Formula; Functional; Remark; Ta vacancy migration energy along [001] [eV]; Ta vacancy migration energy along [12̄0] [eV]; Em of the Ta self-interstitial along [001] [eV]; Em of the Ta self-interstitial along [12̄0] [eV]
Ta self-diffusion along the Σ5 (210)[001] symmetric tilt grain boundary in bcc Ta; PBEsol; the same calculation in r2SCAN missed its lab check; 1.50; 0.83; 1.48; 1.53